Calculated properties

Formula	Symmetry	Case	Theory	Remark	⁶⁹Ga isotropic hyperfine coupling [MHz]	⁶⁹Ga anisotropic hyperfine parameter b (A∥ = a + 2b) [MHz]
beta-gallia	C2/m	C atom occupying an O lattice site, charge +3, spin 1/2, on the O site with 3 Ga at a mean 1.91 Å, about C1 symmetry, nucleus: Ga with 5 O at 1.88 to 2.04 Å, 2.48 Å from the atom with the most spin	PBEsol on HSE06 geometries	this charge is never the stable one; the isotropic part lacks core polarization	16.2	8.30
wurtzite gallium(III) nitride	-	Fe–vacancy defect pair (Fe_Ga–V_N), charge +2, spin 2, about Cs symmetry, nucleus: Ga with 3 N at 1.87 to 1.88 Å, 3.66 Å from the atom with the most spin	DD-PBE0 on HSE06 geometries	the isotropic part lacks core polarization	3.84	-1.08
InGaZnO4	P2/m	Pt on Ga's site, Ga and Zn ordered in rows, charge +2, spin 1/2, about C1 symmetry, nucleus: Ga with 5 O at 1.85 to 2.17 Å, 3.45 Å from the atom with the most spin	DD-PBE0 on HSE06 geometries	the isotropic part lacks core polarization	23.0	7.14